[DFT (LDA)] InGaSSe (space group P3m1), +1.5% biaxial strain in the (0001) plane, other dimensions held: strain-induced change in total energy = 3.441 meV per atom, mean in-plane stress σ∥ (positive = tensile) = 1.572 GPa
[DFT (r2SCAN)] NaCaLuH6 (space group P-6), -0.5% biaxial strain in the (0001) plane: strain-induced change in total energy = 0.199 meV per atom, mean in-plane stress σ∥ (positive = tensile) = -0.600 GPa
[SevenNet-l3i5 (machine-learned potential)] GePt₂SiTi₂ (space group P4̄m2), (001) plane strained biaxially by -2.4%: strain-induced change in total energy = 8.500 meV per atom, mean in-plane stress σ∥ (positive = tensile) = -3.194 GPa
[r2SCAN+D3(BJ)] In3Ga4P6As (space group R3m), +1.5% biaxial strain in the (0001) plane: strain-induced change in total energy = 5.185 meV per atom, mean in-plane stress σ∥ (positive = tensile) = 2.390 GPa
[optB88-vdW] HgS₂Zn (space group Pna2₁), (001) plane strained biaxially by +1%: strain-induced change in total energy = 1.522 meV per atom, mean in-plane stress σ∥ (positive = tensile) = 1.026 GPa
[PBEsol+D3(BJ)] AuPS₂ (space group Cm), uniaxially strained by +2.4% along [001]: strain-induced change in total energy = 1.640 meV per atom, uniaxial stress (+ tensile, − compressive) = 1.133 GPa
[DFT-PBEsol] Al₄N₃P (space group Pm), ε_biax = +3% in the (001) plane, all other strains zero: strain-induced change in total energy = 23.56 meV per atom, mean in-plane stress σ∥ (positive = tensile) = 9.495 GPa
[EAM (force field)] Pd₂Pt (space group Cmcm), uniaxially strained by -3% along [001]: strain-induced change in total energy = 4.764 meV per atom, uniaxial stress (+ tensile, − compressive) = -3.305 GPa